Computed values

formula; symmetry; system; method; remark; result
gaseous YCl2(OtBu)⁺; -; doublet, cation of: (tert-butoxo)dichloroyttrium; ωB97X-D3(BJ); -; "Hirshfeld charge of the yttrium atom 1.01 e; Hirshfeld (stockholder) charge of each Cl atom -0.22 e; Hirshfeld charge on the tert-butoxide ligand 0.43 e; Hirshfeld ρ_s(Y) 0.02; Hirshfeld ρ_s per Cl atom 0.01; Hirshfeld α − β electron population of the tBuO ligand 0.97"
rhombohedral lanthanum aluminum oxide; R3̄c; copper atom occupying an aluminum lattice site, net magnetization 1 μB (q = -1), 0 μB (q = -2); DD-r2SCAN; such values missed their lab check; "vertical photoionization energy for electron emission from charge state -2 2.46 eV; E_em for hole capture at q = -2 (vertical, if radiative) 3.78 eV; vertical valence-band-to-defect transition energy, initial charge -1 6.20 eV"
silicon carbide (SiC); P6₃mc; decohesion between adjacent (0001) planes, w-structure, fracture between planes separated by 1.90 Å, exposing Si on one side and C on the opposite side; r2SCAN meta-GGA; -; "cleavage stress σ at an opening of 1.05 Å (unrelaxed) 45.9 GPa; cleavage stress σ at an opening of 1.4 Å (unrelaxed) 24.8 GPa; cleavage stress σ at an opening of 1.9 Å (unrelaxed) 9.07 GPa; cleavage stress σ at an opening of 2.6 Å (unrelaxed) 2.77 GPa; cleavage stress σ at an opening of 3.6 Å (unrelaxed) 0.58 GPa"
antipolar orthorhombic (Pbca) ZrO2 with Al on 6.25% of the cation sites and V on 6.25% of the cation sites; -; stress-free, one quasi-random Zr28Al2V2O64 cell; r2SCAN+rVV10; not checked against measurements; "shortest edge length of the pseudo-cubic unit cell 4.979 Å; b_pc (a_pc ≤ b_pc ≤ c_pc) 5.053 Å; largest of the three pseudocubic cell lengths 5.210 Å"
Mn at the Mo/TiN coincidence phase boundary, (110) plane of Mo against the N-terminated (111) plane of TiN; -; one solute per 0.98 nm² of interface, lattice-matched at 14:13 surface cells with a 0.8° twist, mismatch strain of 0.2% and -2.7% taken up by TiN; RPBE; "not checked against measurements; an idealized interface, with no sites tried inside the TiN"; minimum segregation energy over all sites, relative to a substitutional site in bulk Mo (negative if bound) -0.16 eV
amorphous In-Zn oxide (In:Zn = 2:1); -; "O atom (neighbours Zn at 1.83 Å (which has 3 O), Zn at 1.97 Å (5 O), In at 2.04 Å (4 O); 2.59 Å from the defect) at an O vacancy (charge +2; the missing O was bonded to 1 In and 3 Zn; nearest metals Zn at 1.9 Å, Zn at 2.3 Å, Zn at 2.4 Å, In at 2.5 Å and In at 3.3 Å), 1 eV broadening, energy scale calibrated to ZnO's measured peak"; r2SCAN with half a core hole; "not checked against measurements; a learned potential made the glass"; "absolute height of the 1st of 4 peaks in the oxygen K-edge absorption spectrum 0.83 Mb; O K-edge XANES peak height (absolute cross section, 2nd of 4 peaks) 1.11 Mb; σ_abs at the 3rd of 4 O K-edge peaks 0.66 Mb; O K-edge absorption cross section at the 4th of 4 peaks 0.43 Mb"
clean nickel (111) surface; -; ordered monolayer of the phosphonic acid C11H25O3P (R-PO(OH)2 → RPO3H* + ½ H2, R = undecyl), surface density 3.85 molecules per nm², 1 in each cell; r2SCAN+rVV10 on rev-vdW-DF2 geometries; "this kind of calculation missed its lab check; such changes were mostly too negative"; work function shift relative to the uncoated surface -1.00 eV
pristine Ir(111); -; band of the antisymmetric Mo-O stretch of O bonded to Ir and Mo (one mode per cell) at the reacting site before the step MoO2Cl* → MoO2* + Cl* (earlier: MoO2Cl2 dissociates at its bond to Cl), simulation cell of 1.0 nm²; rev-vdW-DF2; -; mean bond distance of the stretching bonds 1.780 Å
α-aluminium oxide; -; gold atom occupying an aluminum lattice site, charge 0, spin 1, about C3 symmetry, nucleus: Al with 6 O at 1.84 to 1.97 Å, 2.85 Å from the atom with the most spin, mean of 3 alike; PBEsol on HSE06 geometries; the isotropic part lacks core polarization; "²⁷Al isotropic hyperfine coupling constant -4.00 MHz; ²⁷Al dipolar hyperfine coupling b (A_∥ = a_iso + 2b) 0.47 MHz"
amorphous indium gallium zinc oxide with an atomic ratio of In:Ga:Zn = 2:3:1; -; "In atom (bonded to 5 O; 3.97 Å from the defect) at interstitial H (charge +1; as a hydroxyl; nearest metals Ga at 2.4 Å, Ga at 2.5 Å, Ga at 2.6 Å, In at 2.8 Å and Zn at 2.8 Å)"; r2SCAN meta-GGA; "such values missed their lab check, which had only other elements; a learned potential made the glass"; "¹¹⁵In C_Q -271 MHz; η_Q 0.68"
anatase (titania); -; vanadium atom occupying a titanium lattice site, charge 0, spin 1/2, about Cs symmetry, nucleus: Ti with 6 O at 1.90 to 1.99 Å, 3.77 Å from the atom with the most spin, mean of 2 alike; HSE06 hybrid DFT; not checked against measurements; "C_Q(⁴⁷Ti) 6.75 MHz; quadrupolar asymmetry parameter η_Q 0.70"
amorphous In-Zn oxide (In:Zn = 1:5); -; "Zn atom (bonded to 5 O; 3.96 Å from the defect) at an O vacancy (charge +2; the missing O was bonded to 4 Zn; nearest metals Zn at 1.9 Å, Zn at 2.0 Å, Zn at 2.1 Å, Zn at 2.9 Å and Zn at 3.3 Å)"; LAK on r2SCAN geometries; "such values missed their lab check; a learned potential made the glass"; ⁶⁷Zn NMR quadrupolar coupling parameter C_Q 14.2 MHz
wurtzite AlN; P63mc; Zr on Al's site next to interstitial N, charge -1, spin 1/2, about C1 symmetry, nucleus: Al with 5 N at 1.89 to 1.97 Å, 1.89 Å from the atom with the most spin; HSE06 hybrid DFT; this charge is never the stable one; "aluminum-27 nuclear quadrupole coupling eQV_zz/h 4.39 MHz; quadrupolar asymmetry parameter η_Q 0.84; ∫(ρ↑ − ρ↓) dV over the atom's Voronoi cell 0.001 electrons; integrated s spin density inside the atomic PAW sphere -0.003 electrons; site-projected net spin of p character (PAW sphere) 0.001 electrons; atomic d spin population ρ_d (PAW sphere) 0.004 electrons"
zircon (ZrSiO₄); -; nitrogen atom occupying an oxygen lattice site, charge +3, spin 1, about C1 symmetry, nucleus: Zr with 8 O at 2.02 to 2.71 Å, 3.68 Å from the atom with the most spin; DD-PBE0 on HSE06 geometries; "this charge is never the stable one; a lower, rearranged state exists; the isotropic part is numerically unsure by about 3 MHz; the isotropic part lacks core polarization"; a_iso(⁹¹Zr) -0.98 MHz
monoclinic ZrO2; P21/c; interstitial Fe, charge +3, 3 unpaired electrons; r2SCAN + T-matrix; "not checked against measurements; the defect's scattering is probably a little low; a charged defect's resonance can depend on the cell's size; leaves out scattering by the defect's spin or reorientation; the host's anharmonic force constants fit less well than usual"; lowest phonon resonance frequency (sharp or broad resonance) in the scattering phase shifts 3.2 THz
α-cristobalite SiO₂(101) slab bearing 4.9 single silanols (≡Si-OH) per square nanometer of surface; -; "band of the antisymmetric C-H stretch of CH3 bonded to N (the lower in wavenumber of 2 such; 7 modes per cell) at the reacting site after the step Mg-O-H* + Hf(NMe2)4 → Mg-O-Hf(NMe2)3* + HNMe2 (earlier: MgCp2 binds at O-H and loses Cp as CpH, then H2O replaces the grafted group's Cp with OH, releasing CpH), simulation cell of 1.6 nm²"; rev-vdW-DF2; "not checked against measurements; the product may have lower forms"; IR intensity per cell from the dynamic dipole normal to the surface 69 km/mol
AlMe2(OiPr) adsorbed on Ge(100)-(2×1), with one Cl on each dimer atom; -; molecularly adsorbed at 0.78 per nm²; ωB97M-V//r2SCAN+rVV10; "not checked against measurements; counts from the monomer, though the vapour can be largely dimers; at best metastable, as a reacted form is lower in r2SCAN+rVV10"; E_slab+ads − E_slab − E_ads,free -0.52 eV
single Cl atom on pristine freestanding graphene; -; -; RPBE-D3(0) on r2SCAN+rVV10 geometries; "r2SCAN+rVV10 missed the one such barrier measured; bonds of the sheet break open; the atom probably desorbs more easily than it passes; partly strain, at r2SCAN+rVV10's lattice constant"; penetration barrier through the sheet from the landing site 12.85 eV
bilayer of SnSSe (S-Sn-Se from the bottom) on SnSSe (Se-Sn-S from the bottom) sliding from AcB CaB to AcB AbC stacking; -; stacking notation starts at the bottom, capitals mark anions; rev-vdW-DF2; "not checked against measurements; sensitive to the choice of valence shells"; "γ_DW (shear, Frenkel-Kontorova) 0.788 eV/nm; tensile domain-wall energy per unit length in the FK model 1.280 eV/nm; tensile domain-wall width w from the Frenkel-Kontorova (FK) model 5.12 nm"
Ni2Al3; P-3m1; Ga migration by the vacancy mechanism, on Ni's site, paired with a vacancy of Ni; r2SCAN meta-GGA; "not checked against measurements; the whole cell distorts, so it may depend on the cell's size; an upper bound; activation energies built on it missed their lab check"; "in-plane migration barrier, (001) plane 2.94 eV; upper bound on the migration barrier for three-dimensional diffusion 3.07 eV; highest transition-state energy among the impurity hops, referenced to the ground-state impurity–vacancy complex 1.65 eV"
threefold-coordinated Si atom bonded to two Si and one O, close to the HfO₂/Si(001) interface; -; 0.6 Å into the Si from interface 2, the lower (001) face of Si against HfO2, total charge 0, reaction: Si• + H2O → Si-OH + H; r2SCAN meta-GGA; "one path at one site in one model; the released atom ends up bonded, not free; the start was held apart, and is no minimum; the path dips below its start; not checked against measurements"; energy change of the reaction (products minus reactants) -0.61 eV
Si; Fd-3m; O on Si's site at the coherent twin boundary on (111), charge 0; PBEsol on r2SCAN geometries; not checked against measurements; "segregation energy at the site closest to the fault plane (negative = bound) 0.001 eV; segregation energy at the lowest-energy site near the fault (negative = bound) -0.034 eV"
monoclinic (P21/c) HfO2 with La on 12.5% of the cation sites and compensating vacancies on 3.12% of the O sites, with the dopants clustered on neighbouring sites; -; stress-free, Hf28La4O62 cell; HSE06 on r2SCAN+rVV10 geometries; "not checked against measurements; the polar phase is strongly distorted"; energy relative to the polar orthorhombic Pca2_1 phase -25.5 meV per formula unit
O vacancy near the interface of ZrO₂/SiO₂ on the Si(001) substrate; -; 1.7 Å into amorphous SiO₂ from interface 3 (second SiO₂/ZrO₂ interface), site bonded to 2 Si; HISS; "one site in one model; shallow levels aren't counted; includes a wider rearrangement of the stack"; "thermodynamically stable charge state with the Fermi level at the Si valence band maximum 2 e; most stable charge state for a Fermi level at the Si conduction-band edge 0.00 e"